DFT results

formula	symmetry	theory	result
Li4Co2OF7	Pc	r²SCAN+U	mean Bader charge (Li) 0.92 e; mean Bader charge (Co) 1.64 e; mean Bader charge (O) -1.12 e; mean Bader charge (F) -0.83 e
Li2Ba3Si2	Pbcm	r2SCAN meta-GGA	mean Bader charge (Li) 0.84 e; mean Bader charge (Ba) 1.08 e; mean Bader charge (Si) -2.46 e
Hf2Zr4In3C3	C2/c	r2SCAN meta-GGA	mean Bader charge (Hf) 1.61 e; mean Bader charge (Zr) 1.60 e; mean Bader charge (In) -0.94 e; mean Bader charge (C) -2.26 e
Ta3Nb4Mo4	C2/m	r2SCAN meta-GGA	mean Bader charge (Ta) 0.15 e; mean Bader charge (Nb) 0.34 e; mean Bader charge (Mo) -0.46 e
La2IrPd3Sb4	P-4m2	r2SCAN meta-GGA	mean Bader charge (La) 1.62 e; mean Bader charge (Ir) -1.12 e; mean Bader charge (Pd) -0.72 e; mean Bader charge (Sb) 0.01 e
Mg14ZnFeO16	P4/mmm	r²SCAN+U	mean Bader charge (Mg) 1.74 e; mean Bader charge (Zn) 1.30 e; mean Bader charge (Fe) 1.39 e; mean Bader charge (O) -1.69 e
Y3Rh4Zn	P4/mmm	r2SCAN meta-GGA	mean Bader charge (Y) 1.60 e; mean Bader charge (Rh) -1.27 e; mean Bader charge (Zn) 0.30 e
Ag2AlSbSe4	P1	r²SCAN+rVV10	mean Bader charge (Ag) 0.34 e; mean Bader charge (Al) 2.19 e; mean Bader charge (Sb) 1.00 e; mean Bader charge (Se) -0.97 e
ZrCoRuAl	F-43m	r2SCAN meta-GGA	mean Bader charge (Zr) 1.55 e; mean Bader charge (Co) -1.02 e; mean Bader charge (Ru) -2.05 e; mean Bader charge (Al) 1.52 e
Tl3ScPu2Se6	C2/m	r²SCAN+rVV10	mean Bader charge (Tl) 0.56 e; mean Bader charge (Sc) 1.80 e; mean Bader charge (Pu) 1.71 e; mean Bader charge (Se) -1.15 e
Fe3Ni2N	P4132	r2SCAN meta-GGA	mean Bader charge (Fe) 0.66 e; mean Bader charge (Ni) -0.27 e; mean Bader charge (N) -1.44 e
TlTe2S4	C2	r²SCAN+rVV10	mean Bader charge (Tl) 0.66 e; mean Bader charge (Te) 1.08 e; mean Bader charge (S) -0.70 e